compound & space group & case & method & remark & highest-frequency Γ mode without LO–TO splitting [1/cm] \\
\hline
GeSi6C & P3m1 & - & LDA & without LO-TO splitting & 644 \\
PbGe₂Si₅ & #156 & - & PET-OMat-S (machine-learned potential) & without LO-TO splitting & 472 \\
stibnite Sb2S3 & Pnma & +2% uniaxial strain along [001] & PET-MAD-S 1.6+D3(BJ) (machine-learned potential) & without LO-TO splitting & 334 \\
AlIn₂N₃ & #44 & - & PET-OMAD-S (machine-learned potential) & without LO-TO splitting & 667 \\